DFT results

amorphous SiO2 with 4.1 F per nm², etch step (*O)2SiF2 + H2O(g) → (*O)SiF2(OH) + *OH (H2O breaking the Si-O back bond), at the Si that starts bonded to F at 1.56, F at 1.58, O at 1.60 and O at 1.61 Å, whose 1.61 Å bond breaks, 1.45 nm² cell / r2SCAN+rVV10 (remark: one patch of a glass that a learned potential made; one site of one small amorphous model; the surface is metastable, as it has a lower form; charges from the smooth valence density) / partial charge (Bader) on the reacting silicon at the transition state: 3.27 e / partial charge (Bader) on the reacting hydrogen at the transition state: 0.68 e